## Na (110)/Nb3Si2 (110)
r²SCAN+rVV10 results
shortest interfacial contact distance: 3.04 Å
contact potential difference Φ(Na) − Φ(Nb3Si2): -1.59 eV

## Al (111)/In6WO12 (0001)
r²SCAN+rVV10 results
shortest interfacial contact distance: 1.86 Å
interface dipole potential: -0.0505 eV

## Pm-3m BaNbO3(110) on F-43m InP(110)
r²SCAN+rVV10 results
shortest interfacial contact distance: 2.25 Å
interface dipole potential: -1.01 eV

## SrHg (110)/cubic C (100), fit 2
r²SCAN+rVV10 results
shortest interfacial contact distance: 2.29 Å

## SrPd5 (11-21)/La2O2Te (101)
r²SCAN+rVV10 results
shortest interfacial contact distance: 2.42 Å
interface dipole potential: 2.26 eV

## Fd-3m NdPt2(111) on P21/c La2SiO5(010)
r²SCAN+rVV10 results
shortest interfacial contact distance: 2.31 Å
interface dipole potential: 1.21 eV

## Fm-3m Pt(111) on R-3m CaUO4(01-12)
r²SCAN+rVV10 results
shortest interfacial contact distance: 2.05 Å
interface dipole potential: 1.20 eV

## LaGa2 (10-12)/Y3Al5O12 (100)
r²SCAN+rVV10 results
shortest interfacial contact distance: 2.24 Å
interface dipole potential: -0.0199 eV